Computed values

Q: What does PET-MAD-S 1.6 (machine-learned potential) give for Li2HCl in R-3m?
A: The ΔEf is -1.17 eV per atom.

Task: estimate the PBEsol result for NbScO4 in Pc.
Answer: ΔEf -3.17 eV per atom

Q: What does vdW-DF-cx give for HgZnSeTe in P3m1 (remark: doubtful: it includes the strain energy of another functional's geometry)?
A: The ΔEf is -0.27 eV per atom.

Q: What does LDA give for a sheet of Hf2SSe3 in Pm (1 layer) (remark: doubtful: it includes the strain energy of another functional's geometry)?
A: The ΔEf is -1.36 eV per atom.

Task: estimate the PBEsol result for AlIn2P3 in P-3m1 (remark: doubtful: it includes the strain energy of another functional's geometry).
Answer: ΔEf -0.13 eV per atom

Task: estimate the PBE result for ordered CdS0.5Te0.375Se0.125 in P3m1.
Answer: ΔEf -0.53 eV per atom

Q: What does LDA give for SnHfO4 in Pmmm (remark: doubtful: it includes the strain energy of another functional's geometry)?
A: The ΔEf is -2.92 eV per atom.

Q: What does PET-OMAD-S (machine-learned potential) give for 2H-SiC in P63mc?
A: The ΔEf is -0.27 eV per atom.
As measured, SiC (cubic, beta, F-43m) has a formation enthalpy of -65.3 kJ/mol (298.15 K).

Task: estimate the PET-OMAD-S (machine-learned potential) result for AlN.
Answer: ΔEf -1.49 eV per atom
When AlN (P63mc) is measured, the formation enthalpy is -80 kcal/mol (291 K).

Task: estimate the PBE result for WTeO6 in P2_1.
Answer: ΔEf -1.42 eV per atom

Q: What does PBE+D3 give for Mg2HgZnO4 in Amm2 (remark: doubtful: it includes the strain energy of another functional's geometry)?
A: The ΔEf is -1.71 eV per atom.

Task: estimate the PBEsol result for Cd2Hg2SSe3 in Pm.
Answer: ΔEf -0.38 eV per atom